{"compound": "ditungsten nitride (W2N)", "space_group": "Pnnm", "system": "at the lattice parameters of Nb2N", "method": "optB88-vdW", "density of states N(E) averaged over approximately EF ± 0.2 eV [states/eV per atom]": 0.574}
{"compound": "YPdAl5", "space_group": "P4/mmm", "system": "at the lattice parameters of YNiAl5", "method": "GGA-PBEsol", "density of states N(E) averaged over approximately EF ± 0.2 eV [states/eV per atom]": 0.294}
{"compound": "BaSrZn2SiGa", "space_group": "P3m1", "method": "r²SCAN", "remark": "doubtful: the average over energy may be far from the value at the Fermi level itself, and can even change the other way", "density of states N(E) averaged over approximately EF ± 0.2 eV [states/eV per atom]": 0.529}
{"compound": "MgPtPdAl", "space_group": "F-43m", "method": "SCAN+rVV10", "density of states N(E) averaged over approximately EF ± 0.2 eV [states/eV per atom]": 0.365, "⟨vF⟩ [10⁵ m/s]": 8.882}
{"compound": "MgCuAl", "space_group": "Imma", "system": "under 5 GPa", "method": "r²SCAN", "density of states N(E) averaged over approximately EF ± 0.2 eV [states/eV per atom]": 0.198}
{"compound": "PdCu5", "space_group": "Cmmm", "method": "HISS", "density of states N(E) averaged over approximately EF ± 0.2 eV [states/eV per atom]": 0.214}
{"compound": "LaAuAs", "space_group": "P63/mmc", "method": "HSE", "density of states N(E) averaged over approximately EF ± 0.2 eV [states/eV per atom]": 0.606, "polycrystalline shear modulus in the Voigt-Reuss-Hill approximation [GPa]": 46.95, "Young's modulus (Voigt–Reuss–Hill average) [GPa]": 120.1, "elastic stiffness c11 [GPa]": 177.7, "elastic stiffness c12 [GPa]": 81.37, "elastic stiffness c13 [GPa]": 53.65}
{"compound": "Y2Zn6Mg", "space_group": "P-3m1", "method": "LDA", "density of states N(E) averaged over approximately EF ± 0.2 eV [states/eV per atom]": 0.705}